DFT results

Compound  Symmetry  Functional  Volume per atom [A^3/atom]
Pd2SeS3  P-3m1  rVV10  19.0